Calculated properties

When gaseous GaFCl (name: chlorofluorogallium) is calculated with binary-encounter-Bethe (BEB) theory on G0W0 levels//ωB97X-D3(BJ) (remark: this method missed its lab check), the maximum total electron-impact ionization cross section is 7.33 Å².
We ran HISS on Si on Hf's site in HfZrO4 (Pc) (net spin 0 μB at charge 0 and 1 μB at charge -1, in a metastable form at charge 0) (remark: the host also self-traps holes; such values missed their lab check) and found that its Eem^vert (h⁺ capture, initial q = -1) is 3.18 eV.
We ran optB88-vdW//rev-vdW-DF2 on Al(CH3)3 adsorbed on Al/Rh-terminated RhAl(110) precovered with 7.9 CH3 per nm² (1.01 nm² cell) (remark: the same calculation in rev-vdW-DF2 missed its lab check on clean surfaces; an adsorbed state may be short-lived) and found that its surface binding energy of the adsorbate, Eb (negative if bound) is -0.66 eV.
When an O atom (bonded to 3 Ga; 2.28 Å from the defect) at an O vacancy holding two H (charge +2; as one H on metal and a hydroxyl; the missing O was bonded to 2 In and 2 Ga; nearest metals Ga at 1.9 Å, Ga at 2.4 Å, In at 2.5 Å, In at 3.0 Å and In at 3.4 Å) in amorphous In-Ga-Zn oxide (In:Ga:Zn = 2:3:1) is calculated with LAK on r2SCAN geometries (remark: such values missed their lab check; a learned potential made the glass), the ¹⁷O C_Q is 3.68 MHz.
When the band of the Si-N stretch of NH2 bonded to Si (3 modes per cell) at the reacting site before the step N-H* + Hf(NMe2)4 → N-Hf(NMe2)3* + HNMe2 on amorphous Si3N4 with 4.3 NH2 and 4.3 NH per nm² (1.2 nm² cell) is calculated with r2SCAN+rVV10 (remark: one small patch, and a learned potential made the glass), the mean internuclear distance r of the bonds taking part in the stretch is 1.724 Å, the Cartesian harmonic force constant k coupling the two atoms along their bond is 20.9 eV/Å² and the portion of the band attributable to the stated motion is 78 %.
We ran ωB97M-V//ωB97X-D3(BJ) on gaseous Si(GeH3)(NMe2)2 (name: bis(dimethylamido)(germyl)silicon) (remark: not checked against measurements) and found that its EA (adiabatic) is 1.45 eV.
We ran harmonic transition-state theory on RPBE//rev-vdW-DF2 on SiCl₄* → SiCl₃* + Cl* on a NiSi(111) slab (Ni/Si-terminated) with a preadsorbed EtCp coverage of 1.9 nm⁻² (1.54 nm² surface supercell) (remark: may be too fast, as any rise to the separated fragments isn't counted) and found that its log10 of the reactive sticking probability at 300 °C, assuming no blocking by the layer is -14.5.
When the solution-phase Si-Si bond oxidation of Si(OH)₃-SiH₂F (Si cluster model, oxidizer: H₂O₂, solvent: water) (stepwise oxidative pathway, 1 M etchant, 3 added explicit waters) is calculated with LC-ωPBE-D3(BJ)/SMD//B3LYP-D4 (remark: this method missed its lab check; in ωB97M-V/SMD it lies below a neighboring minimum, so is no barrier from that side), the Gibbs free energy difference ΔG at 25 °C of transition state 1 (Si-O formation accompanied by H transfer) with respect to the sum of the isolated reactants is 32.2 kJ mol⁻¹.
We ran transition-state theory on HSE06-D3(BJ)//r2SCAN+rVV10 on the ligand transfer F* + SiHCl(CH3)2 → H* + SiFCl(CH3)2, which hands H to a top Hf atom (originally bonded to 6 F) on glassy HfF₄ (surface unit cell of 1.39 nm²) (remark: r2SCAN+rVV10 missed its lab check on barriers; one site of one small amorphous model; the products lie above the transition state) and found that its log10(rate/s⁻¹) per free site, from the gas at 1 Torr and 150 °C is -6.0, its log10(rate/s⁻¹) per free site, from the gas at 1 Torr and 250 °C is -4.9, its log10(rate/s⁻¹) per free site, from the gas at 1 Torr and 350 °C is -4.2, its log10 of the rate constant (s⁻¹) from the adsorbed state at 150 °C is -2.6, its log10 of the rate constant (s⁻¹) from the adsorbed state at 250 °C is 0.1 and its log10 of the rate constant (s⁻¹) from the adsorbed state at 350 °C is 2.0.
When Ni(CH₂CHCH₂)₂ on the Ni-terminated (100) surface of δ-Ni₂Si (axes b < a < c) bearing 5.7 Cl atoms per nm² (1.05 nm² surface supercell) is calculated with optB88-vdW//rev-vdW-DF2 (remark: the same calculation in rev-vdW-DF2 missed its lab check on clean surfaces; it binds differently on the clean surface), the adsorption energy difference from the bare surface (positive if weaker) is 1.23 eV.
We ran r2SCAN on HSE06 geometries on a Rh substitutional on Si (RhSi) in 4H-SiC (4H polytype, charge -2, spin 3/2, on the hexagonal site of Si, about C3v symmetry, nucleus: Si with 4 C at 1.82 to 1.91 Å, 3.09 Å from the atom with the most spin, mean of 3 alike) (remark: the isotropic part lacks core polarization) and found that its ²⁹Si isotropic hf coupling (Axx + Ayy + Azz)/3 is -6.49 MHz and its b(²⁹Si) (A∥ = a + 2b) is 0.36 MHz.
When Ag on Si's site in alpha-quartz SiO2 (P3221) (net spin 1 μB at charge -2 and 0 μB at charge -3, in a metastable form at charge -3) is calculated with r²SCAN (remark: an unsure charge correction; one vibration describes it poorly; such barriers missed their lab check, and real ones can be far lower), the classical activation energy for electron capture at charge -2, from the CC diagram is 0.01 eV and the Marcus electron-capture barrier, q = -2 is 0.02 eV.
When an ordered monolayer of the phosphonic acid C7H9O3P (R-PO(OH)2 → RPO3H* + ½ H2, R = benzyl) on pristine Ni(111) (2-molecule cell, 4.81 molecules/nm²) is calculated with optB88-vdW on rev-vdW-DF2 geometries (remark: not checked against measurements), the energy of reaction per attached molecule starting from the unfunctionalised substrate and the gas (negative if downhill) is -2.06 eV.
When a Ga atom (bonded to 5 O at 1.84 to 2.22 Å) in amorphous indium-gallium oxide (1:2 In:Ga) (non-defective cell, melt-quench realization 5) is calculated with LAK on r2SCAN geometries (remark: such values missed their lab check; a learned potential made the glass), the ⁷¹Ga quadrupolar coupling constant C_Q is -19.2 MHz.
We ran r2SCAN+rVV10 on a single Sn adatom at a close-packed step of Pt(100) (remark: the program warned about an electronic state) and found that its adatom energy at the step bottom relative to the terrace is -0.105 eV.
When an Ga atom dissolved interstitially in amorphous La₂Si₂O₇ (averaged over the lowest-energy site in each cell) is calculated with r²SCAN (remark: not checked against measurements; a learned potential made the glass), the (+3/+1) transition level above the valence band is 2.84 eV and the (+1/0) donor level above the valence band is 3.85 eV.
We ran r²SCAN on C on Al's site next to Y on Al's site in alpha-Al2O3 (R-3c) (charge -1) (remark: such values missed their lab check) and found that its O 1s EB(defective) − EB(pristine) in the initial-state picture for an atom 1.1 Å from the defect centre is 0.87 eV, its O 1s EB(defective) − EB(pristine) in the initial-state picture for an atom 1.8 Å from the defect centre is 0.88 eV, its O 1s EB(defective) − EB(pristine) in the initial-state picture for an atom 2.1 Å from the defect centre is -1.99 eV, its O 1s EB(defective) − EB(pristine) in the initial-state picture for an atom 2.3 Å from the defect centre is 0.99 eV, its O 1s EB(defective) − EB(pristine) in the initial-state picture for an atom 2.4 Å from the defect centre is -1.19 eV and its O 1s EB(defective) − EB(pristine) in the initial-state picture for an atom 2.6 Å from the defect centre is -0.50 eV.
When the H interstitial (Hᵢ) in sphalerite (ZnS) is calculated with DD-RSH-CAM (remark: this method missed its lab check), the upper limit of the stable charge-state range is 1 e and the lowest thermodynamically stable charge state is -1 e.
We ran PBEsol ΔSCF on r2SCAN+rVV10 geometries on a Cl atom (in Cl3Hf; bonded to Hf; Cl-Hf 2.29 Å) of the adsorbed product of the step HfCl4 → HfCl3* + Cl* on clean (110) surface of InAs (coverage 0.64 × 10¹⁴ cm⁻²) (remark: its lab check passed, but had no case like this; the product may have lower forms) and found that its binding energy Eb of the chlorine 2p3/2 level with respect to the vacuum level of the surface without adsorbates (calibrated to one measured line) is 204.47 eV.
When the vacancy-Zn pair (VAl–ZnAl) in wurtzite AlN (P6₃mc) (total magnetic moment 2 μB for q = 0 and 3 μB for q = -1) is calculated with DD-r2SCAN (remark: the spin is unsure; may be a broken-symmetry spin state; such values missed their lab check), the lattice relaxation energy in charge state 0, starting from the relaxed structure of charge state -1 is 0.74 eV, the Huang–Rhys factor on the q = 0 potential energy surface, starting from the q = -1 structure is 12, the effective phonon energy ħΩ in charge state 0, along the 0/-1 configuration coordinate is 55 meV, the lattice relaxation energy in charge state -1, starting from the relaxed structure of charge state 0 is 0.56 eV, the Huang–Rhys factor on the q = -1 potential energy surface, starting from the q = 0 structure is 8.7 and the effective phonon energy ħΩ in charge state -1, along the 0/-1 configuration coordinate is 52 meV.
When an extra Ni atom in amorphous Ga2O3 (charge +3, Fermi level at mid-gap, mean over cells' lowest sites) is calculated with PBEsol on r2SCAN geometries (remark: not checked against measurements; a learned potential made the glass), the heat of solution relative to bulk Ni is 0.36 eV and the solution energy referenced to the isolated Ni atom is -5.10 eV.
We ran HISS on the vacancy-N pair (VGa–NO) in β-Ga₂O₃ (C2/m) (4 O around the Ga site (mean 1.84 Å) and 3 Ga around the O site (mean 1.87 Å), M = 2 μ_B for charge 0, 1 μ_B for charge -1) (remark: one charge is never the lowest (negative U); the host also self-traps holes; such barriers missed their lab check, and real ones can be far lower) and found that its Marcus-theory energy barrier to hole capture, initial charge -1 is 0.47 eV.
We ran DD-r2SCAN on As on Si's site next to interstitial F in diamond cubic Si (Fd-3m) (net spin 0 μB at charge +2 and 1 μB at charge +1) (remark: one charge is never the lowest (negative U); the pair isn't bound at some charges) and found that its (+2/+1) double donor level above the valence band is 0.64 eV and its (+2/+1) double donor level below the conduction band is 0.51 eV.
When Ge (Fd-3m) with Be on 1.56% of the Ge sites (6.8×10²⁰ cm⁻³) (periodic array of neutral dopants, at the undoped r2SCAN lattice, no spin-orbit coupling, conduction band edge taken at L) is calculated with LAK on r2SCAN geometries (remark: not checked against measurements), the energy shift of the top of the valence band on doping, with the cores of the host atoms lined up is 0.151 eV, the unfolded spectral weight of the valence band maximum is 97 %, the Be contribution to the valence band maximum is 2.0 %, the dopant-induced CB edge shift (host-core reference) is 0.092 eV, the unfolded spectral weight of the conduction band minimum is 97 % and the Be contribution to the conduction band minimum is 0.4 %.
We ran rev-vdW-DF2 on an ordered monolayer of the thiol C8H18S (R-SH → RS* + ½ H2, R = octyl) on bare (110) surface of RuAl (1-molecule cell, 3.99 molecules/nm²) (remark: not checked against measurements; r2SCAN+rVV10's magnetism here may be an artefact) and found that its energy of reaction per attached molecule starting from the unfunctionalised substrate and the gas (negative if downhill) is -2.78 eV, its ΔE_rxn per unit area (vs uncoated surface + gas, negative if exothermic) is -11.1 eV/nm² and its work function of the bare surface is 4.96 eV.
We ran PBEsol on r2SCAN+rVV10 geometries on an orthorhombic (Pca2_1) ZrO₂(111) ferroelectric capacitor with Ru(0001) electrodes at zero bias (6 cation planes thick, hcp Ru strained to fit the film, abrupt single-domain model, polarization counted from cubic fluorite, with 1/2 O added and 1/2 H added for each outermost cation at its top interface, polarized toward the top interface) (remark: the same calculation in HSE06 missed its lab check) and found that its electron Schottky barrier height with polarization pointing away from the interface is 1.45 eV, its electron Schottky barrier height with polarization pointing toward the interface is 1.98 eV, its depth of the valence-band maximum below the electrode Fermi level (P away from the interface) is 2.39 eV and its hole barrier Φh at the interface with positive bound polarization charge is 1.85 eV.
We ran r2SCAN+rVV10 on CoCp2 adsorbed on chlorinated rutile TiO2(110), with 2.6 terminal Cl and 2.6 bridging Cl per nm² (adsorbed without dissociation, 0.87/nm²) (remark: a self-trapped state could be lower; the gap nearly closes, so it's sensitive to the cell and method) and found that its d_min(H_ads···Ti_surf), nonbonded is 2.65 Å, its largest change in Co-C bond length on adsorption is -0.098 Å and its largest adsorption-induced change in C-C bond length is 0.023 Å.
When zinc-blende-type ZnO alloyed with Sn, with cation-site fractions of 2.08% Sn and 2.08% compensating vacancies (zero external stress, random alloy modelled by one Zn₄₆SnO₄₈ SQS) is calculated with PBEsol (remark: not checked against measurements), the a-axis length is 4.558 Å.
When tantalum-doped rutile GeO₂ (P42/mnm), 2.08% Ge-site substitution, 7.5×10²⁰ cm⁻³ (periodically doped with neutral impurities, r2SCAN cell parameters from before doping, excluding SOC) is calculated with TASK on r2SCAN geometries (remark: not checked against measurements), the conduction band velocity normalized to the undoped band's at the level one electron per dopant would reach (corrected for the dopant array's band folding) is 0.99, the spectral weight of the unfolded conduction band at the hypothetical EF for n = N_dopant is 97 %, the projection of the conduction band onto Ta atoms at the Fermi energy for one electron per dopant atom is 0.2 % and the projection of the pristine host conduction band onto the atom the dopant replaces, at the Fermi energy assuming one electron per dopant is 1.2 %.
When Ga at the coincidence-site-lattice (CSL) interface of Cu(111) and trigonal Ta₂N(0001) with Ta termination (optimal segregation site, A = 0.72 nm² per solute, coincidence lattice of 13:9 surface meshes, azimuthal rotation 13.9°, Ta₂N strained by -1.2% and -1.2%) is calculated with r²SCAN (remark: an idealized interface, with no sites tried inside the Ta2N), the nearest Cu neighbor distance of the Ga solute is 2.40 Å, the nearest Ta neighbor distance of the Ga solute is 2.72 Å, the Q_Bader(Ga solute) is -0.03 e and the site volume of the Ga solute from Voronoi tessellation is 12.8 Å3.
We ran BEEF-vdW on rev-vdW-DF2 geometries on an ordered monolayer of the thiol C11H24OS (R-SH → RS* + H*, R = 11-hydroxyundecyl, H* on a surface anion) on pristine (101̄0) surface of wurtzite ZnO (3-molecule cell, 4.47 molecules/nm²) (remark: this kind of calculation missed its lab check; such changes were mostly too negative) and found that its work function shift ΔΦ on coating (vacuum-level step, excluding band bending) is -0.78 eV.
We ran r2SCAN+rVV10//rev-vdW-DF2 on the reaction cyclo[CH(SiCl)CHCHCHCH]* → cyclo[CH(Si)CHCHCHCH]* + Cl* on Si/Ti-terminated Ti5Si3(0001) (remark: the same calculation in rev-vdW-DF2 missed its lab check; run without spin, with rev-vdW-DF2's change with spin added; the program warned about an electronic state) and found that its reaction barrier measured from the adsorbed reactant is 0.05 eV.